DFT results

P(Ge) in Ge2SiC (space group P-4m2, No. 115) (1 in 16) was studied in SevenNet-0 (machine-learned potential) (remark: doubtful: it relaxed to a cell whose proportions differ from the given one's by over 8%), where its substitution energy equals -0.40 eV.
In substituting for Sr in Sr2NCl (space group R-3m) (1 in 14) was studied in PBEsol (remark: doubtful: it includes the strain energy of another functional's geometry), where its substitution energy equals 2.02 eV.
Within optB88-vdW, Y(Hf) (6-fold site) in Hf2S2SeTe (space group P3m1, No. 156) (1 in 8) (remark: doubtful: it includes the strain energy of another functional's geometry) is found to have a substitution energy of -0.37 eV.
Zn(Ga) in CuPt-ordered InGaSb2 (1 in 7) was studied in PBE (remark: doubtful: it includes the strain energy of another functional's geometry), where its substitution energy equals 0.40 eV.
P(Si) (site 1 of 5) in SnSi5C6 (space group Pm, No. 6) (1 in 10) was studied in PET-OMat-S (machine-learned potential), where its substitution energy equals 1.16 eV.
Within PBE, Pb(In) (site 3 of 4) in In4P3As (space group R3m, No. 160) (1 in 16) (remark: doubtful: it includes the strain energy of another functional's geometry) is found to have a substitution energy of 1.29 eV.
Within PBEsol, La substituting for Th in ThWB4 (space group Cmmm) (1 in 4) is found to have a substitution energy of 0.51 eV.
Sn substituting for Al (site 1 of 4) in Ti3Al5 (space group Pmmm) (1 in 20) was studied in PET-OMAD-S (machine-learned potential), where its substitution energy equals 0.13 eV.
Ga(Ge) in ilmenite-type zinc metagermanate (space group R-3, No. 148) (1 in 8) was studied in MACE-MPA-0 (machine-learned potential), where its substitution energy equals 0.56 eV.
Within PBE, Te(Cl) in lithium oxide chloride (Li3OCl) (space group Pm-3m, No. 221) (1 in 8) (remark: doubtful: it includes the strain energy of another functional's geometry) is found to have a substitution energy of 3.66 eV.
Sc(Lu) in half-Heusler LuNiSb (1 in 8) was studied in PET-OMat-S (machine-learned potential), where its substitution energy equals 0.03 eV.
Sc(Zr) in HfZrC2 (space group P4/mmm, No. 123) (1 in 8) was studied in PET-OMat-S (machine-learned potential), where its substitution energy equals 1.02 eV.
P(Te) in hafnium(IV) telluride (HfTe2) (space group P-3m1, No. 164) (1 in 18) was studied in PBE+D3(BJ), where its substitution energy equals 0.51 eV.
Bi(Ge) (site 2 of 2) in Ge2SiN4 (space group P2_1/m, No. 11) (1 in 8) was studied in PBEsol+D3(BJ) (remark: doubtful: it includes the strain energy of another functional's geometry), where its substitution energy equals 5.30 eV.
Ge(B) in GaAl2BP4 (space group Pmm2, No. 25) (1 in 4) was studied in PBEsol (remark: doubtful), where its substitution energy equals -0.47 eV.
Bi(Si) in diamond cubic elemental silicon (1 in 32) was studied in TPSS, where its substitution energy equals 1.73 eV.
Within PBEsol, Sr(Ba) in Ba2HfZrO6 (space group P4/mmm, No. 123) (1 in 6) is found to have a substitution energy of 0.29 eV.
Ge(As) (site 5 of 6) in In2AlAs3 (space group P3m1, No. 156) (1 in 24) was studied in PBE (remark: doubtful: it includes the strain energy of another functional's geometry), where its substitution energy equals 1.12 eV.
Within PBEsol, Pb(Al) in Cu2InAlO4 (space group P-3m1, No. 164) (1 in 4) (remark: doubtful: it includes the strain energy of another functional's geometry) is found to have a substitution energy of 5.51 eV.
Cs substituting for Ba in Ba2ZrRuO6 (space group P4/mmm) (1 in 8) was studied in PBEsol (remark: doubtful), where its substitution energy equals 3.72 eV.
Within PBE+D3(BJ), Cd(Ga) (site 2 of 2) in In2Ga2SSe3 (space group P3m1, No. 156) (1 in 8) is found to have a substitution energy of 0.84 eV.
Al(Cd) in Ti2CdPb (space group Pmmm, No. 47) (1 in 8) was studied in PBE, where its substitution energy equals -0.52 eV.
Within PBE, O(N) in Ti4BNS2 (space group P-3m1, No. 164) (1 in 4) (remark: doubtful: it includes the strain energy of another functional's geometry) is found to have a substitution energy of -0.91 eV.
Ga substituting for Al in ScAlO3 (space group R32) (1 in 8) was studied in PBE (remark: doubtful: it includes the strain energy of another functional's geometry), where its substitution energy equals 2.89 eV.
Sb(Si) (6-fold site) in Ge3Si3N8 (space group R-3m, No. 166) (1 in 6) was studied in PET-OMat-S (machine-learned potential), where its substitution energy equals 4.35 eV.
Si substituting for C in Nb5C2N3 (space group P-6m2) (1 in 8) was studied in PET-MAD-S 1.6 (machine-learned potential), where its substitution energy equals 2.63 eV.
Ge substituting for Al (site 1 of 4) in Al7PAs6 (space group Cm) (1 in 14) was studied in MACE-MPA-0+D3(BJ) (machine-learned potential), where its substitution energy equals 1.24 eV.
Within PBEsol, Br(Se) in pyrite-type zinc diselenide (space group Pa-3, No. 205) (1 in 16) is found to have a substitution energy of 0.22 eV.
As(S) in wurtzite cadmium monosulfide (1 in 18) was studied in PBE+D3(BJ) (remark: doubtful: it includes the strain energy of another functional's geometry), where its substitution energy equals 2.59 eV.
Ti substituting for Nb in AlB2-type NbB2 (space group P6/mmm) (under +1.2% of biaxial strain in the (0001) plane, 1 in 8) was studied in LDA (remark: doubtful: it includes the strain energy of another functional's geometry), where its substitution energy equals -1.12 eV.
H(N) in TaNbN2 (space group P-6, No. 174) (1 in 18) was studied in r2SCAN, where its substitution energy equals 3.68 eV.
Within PW91, Cd(In) in InCu3O2 (space group R-3m, No. 166) (1 in 4) (remark: doubtful: it includes the strain energy of another functional's geometry) is found to have a substitution energy of 0.37 eV.